When ZnMnTc<sub>2</sub>O<sub>6</sub> (space group R3) is calculated with r2SCAN+U, the magnetic moment is 0.50 μB per atom.